Crystal & Space group & System & Functional & Result \\
\hline
SrMg2Pd & R3m & - & r2SCAN meta-GGA & bulk resistivity × MFP, basal plane 11.83 10⁻¹⁶ Ω m²; c-axis resistivity–mean free path product 18.06 10⁻¹⁶ Ω m² \\
TaRuN & P4/nmm & - & DFT (PBEsol) & bulk resistivity × MFP, basal plane 6.648 10⁻¹⁶ Ω m²; c-axis resistivity–mean free path product 24.65 10⁻¹⁶ Ω m²; ν_VRH 0.278; longitudinal sound velocity vl (polycrystalline) 6.242 km s⁻¹; polycrystalline transverse sound velocity 3.460 km s⁻¹; Debye characteristic temperature from elastic data 504.4 K \\
intermetallic CaLa2Mg & No. 123 & on the lattice of CaLa2Zn & r2SCAN meta-GGA & bulk resistivity × MFP, basal plane 24.95 10⁻¹⁶ Ω m²; c-axis resistivity–mean free path product 23.54 10⁻¹⁶ Ω m² \\
vanadium ruthenium silicide (VRuSi) & No. 107 & on the lattice of MoRuSi & r²SCAN+D3(BJ)-ATM & bulk resistivity × MFP, basal plane 13.62 10⁻¹⁶ Ω m²; c-axis resistivity–mean free path product 7.921 10⁻¹⁶ Ω m² \\
intermetallic IrRu & No. 141 & - & r2SCAN meta-GGA & bulk resistivity × MFP, basal plane 3.940 10⁻¹⁶ Ω m²; c-axis resistivity–mean free path product 4.325 10⁻¹⁶ Ω m² \\
intermetallic Pt2CuGa & No. 123 & on the lattice of Pt2CuAl & r2SCAN meta-GGA & bulk resistivity × MFP, basal plane 23.97 10⁻¹⁶ Ω m²; c-axis resistivity–mean free path product 15.62 10⁻¹⁶ Ω m² \\
intermetallic La2YGa & No. 123 & - & DFT (PBEsol) & bulk resistivity × MFP, basal plane 12.50 10⁻¹⁶ Ω m²; c-axis resistivity–mean free path product 12.36 10⁻¹⁶ Ω m²; ν_VRH 0.227; longitudinal sound velocity vl (polycrystalline) 3.616 km s⁻¹; polycrystalline transverse sound velocity 2.150 km s⁻¹; Debye characteristic temperature from elastic data 235.6 K \\
RuAl & I41/amd & - & DFT (PBEsol) & bulk resistivity × MFP, basal plane 6.973 10⁻¹⁶ Ω m²; c-axis resistivity–mean free path product 14.56 10⁻¹⁶ Ω m² \\